Within DFT (r2SCAN), Ti₂Pt₂Cu₂ZnAl (space group P-4m2) is found to have a R(450 nm) of 40 %, a R(550 nm) of 48 %, a R(633 nm) of 55 % and a R(650 nm) of 55 %. Zr₂CSb (space group R-3m) was studied in DFT (r2SCAN), where its R(450 nm) equals 38 %, its R(550 nm) equals 55 %, its R(633 nm) equals 52 % and its R(650 nm) equals 52 %. Ba2ZnSn (space group P21/m) was studied in DFT (r2SCAN), where its R(450 nm) equals 43 %, its R(550 nm) equals 42 %, its R(633 nm) equals 43 % and its R(650 nm) equals 43 %. Within DFT (r2SCAN), Pd₅GeBi (space group P4/mmm) is found to have a R(450 nm) of 56 %, a R(550 nm) of 58 %, a R(633 nm) of 62 % and a R(650 nm) of 62 %.